Simulation summary

When PbFCl-type PrOCl (space group P4/nmm) (at 300 K) is calculated with r²SCAN, the lattice thermal conductivity κL of an individual 100 nm crystallite along the a axis is 6.1 W m⁻¹ K⁻¹, the single-grain lattice thermal conductivity κl (b axis, 100 nm grain) is 6.1 W m⁻¹ K⁻¹ and the single-grain lattice thermal conductivity κl (c axis, 100 nm grain) is 1.6 W m⁻¹ K⁻¹.
We ran r2SCAN and r2SCAN+rVV10 on rhombohedral Bi2SnTe4 (space group R-3m) and found that its static dielectric constant ε0 is 121.0.